Computed values

At the G₀W₀@HSE06 level, BaBe3O4 in P-62c (start: HSE06) shows a least direct gap by G0W0 from HSE06 of 7.29 eV and an excess of the least direct gap over the band gap by G0W0 from HSE06 of 0.11 eV.